First-principles data

monoclinic ZrO2, (001) facet, film thickness 5.2 Å / PBE (remark: doubtful: it includes the strain energy of another functional's geometry) / surface energy: 1.2 J/m2; vs experiment: ZrO2 (monoclinic, P21/c): mean surface energy 2.9 J/m² (surface enthalpy, hydrated surface, averaged over facets, calorimetry on nanoparticles)
ZrTaN2 in P-3m1, (10-10) surface, 7.8 Å film / optB88-vdW (remark: doubtful: it includes the strain energy of another functional's geometry) / surface energy: 1.9 J/m2
monoclinic Ga2O3, (100) facet, film thickness 6.0 Å / LDA (remark: doubtful: it includes the strain energy of another functional's geometry) / surface energy: 0.9 J/m2
B1 LuN, (001) facet, film thickness 4.7 Å / SevenNet-l3i5 (machine-learned potential) / surface energy: 1.1 J/m2
W2MoCrN4 in Cm, (010) surface, 7.1 Å film / PBE (remark: doubtful: it includes the strain energy of another functional's geometry) / surface energy: 2.2 J/m2
LaLuO3 in P3m1, (11-20) facet, film thickness 5.6 Å / MACE-MPA-0 (machine-learned potential) / surface energy: 1.1 J/m2
alpha-Sc, (10-11) facet, film thickness 5.0 Å / PBEsol / surface energy: 1.3 J/m2
InScN2 in P3m1, (11-20) facet, film thickness 7.1 Å / PBEsol / surface energy: 1.5 J/m2
Co2GeSi in P21, (001) facet, film thickness 4.5 Å / LAK (remark: doubtful: it includes the strain energy of another functional's geometry) / surface energy: 1.7 J/m2
ZrSiTe in P4/nmm, (100) facet, film thickness 3.7 Å / PBEsol / surface energy: 1.1 J/m2
GeSi4C in Imm2, (010) facet, film thickness 7.3 Å / PBEsol / surface energy: 1.3 J/m2
HfZrGe2 in Pmmn, (100) facet, film thickness 6.0 Å / optB88-vdW (remark: doubtful: it includes the strain energy of another functional's geometry) / surface energy: 1.7 J/m2
TiVO4 in P-421m, (100) facet, film thickness 9.1 Å / SevenNet-0 (machine-learned potential) / surface energy: 0.5 J/m2
Cd2ZnSe3 in I-4m2, (100) surface, 4.3 Å film / PBE / surface energy: 0.2 J/m2
Y2ScAlO6 in P-6m2, (11-20) facet, film thickness 5.3 Å / LDA (remark: doubtful: it includes the strain energy of another functional's geometry) / surface energy: 1.5 J/m2
MgAg2 in Cmcm, (001) facet, film thickness 11.9 Å / WC (remark: doubtful: it includes the strain energy of another functional's geometry) / surface energy: 0.9 J/m2
BeGeAs2 in R3m, (11-20) facet, film thickness 3.9 Å / PET-MAD-S 1.6 (machine-learned potential) / surface energy: 0.7 J/m2
SnO2 in I4/m, (100) facet, film thickness 10.7 Å / PBEsol+D3(BJ) (remark: doubtful: it includes the strain energy of another functional's geometry) / surface energy: 1.0 J/m2
alpha-GeTe, (11-20) facet, film thickness 8.3 Å / PBEsol / surface energy: 0.3 J/m2
LiBi2 in Cmcm, (010) facet, film thickness 22.9 Å / PBEsol / surface energy: 0.5 J/m2
rock-salt ZrN in Fm-3m, (001) facet, film thickness 9.2 Å / PBEsol (remark: doubtful: it includes the strain energy of another functional's geometry) / surface energy: 1.7 J/m2
Ga2Al3Sb5 in R3m, (11-20) facet, film thickness 4.4 Å / SevenNet-0 (machine-learned potential) / surface energy: 0.3 J/m2
orthorhombic SrHfO3 in Pnma, (001) facet, film thickness 5.7 Å / r2SCAN / surface energy: 1.3 J/m2
HfZrSe4 in R-3m, (11-20) surface, 7.4 Å film / rev-vdW-DF2 (remark: doubtful: it includes the strain energy of another functional's geometry) / surface energy: 0.5 J/m2
Al4P3As in Cm, (010) surface, 9.8 Å film / PBEsol / surface energy: 0.9 J/m2
hexagonal GaP, (11-20) facet, film thickness 15.3 Å / RPBE+D3 (remark: doubtful: it includes the strain energy of another functional's geometry) / surface energy: 0.9 J/m2; vs experiment: GaP (zinc-blende, F-43m): surface energy 1.9 J/m² ((110) face)
hcp Lu, (0001) facet, film thickness 13.4 Å / CHGNet 0.3.0 (machine-learned potential) / surface energy: 0.7 J/m2
corundum-type In2O3, (0001) facet, film thickness 7.3 Å / MACE-MPA-0+D3(BJ) (machine-learned potential) / surface energy: 1.4 J/m2
TiNbO4 in Cmmm, (100) facet, film thickness 9.9 Å / r2SCAN (remark: doubtful: it includes the strain energy of another functional's geometry) / surface energy: 1.0 J/m2
ScAlN2 in P3m1, (11-20) surface, 5.0 Å film / PBEsol / surface energy: 1.7 J/m2
hcp Mn in P63/mmc, (0001) facet, film thickness 4.0 Å / PBEsol (remark: doubtful) / surface energy: 3.0 J/m2
Ga2AlP3 in I-4m2, (100) facet, film thickness 7.7 Å / PBEsol / surface energy: 0.9 J/m2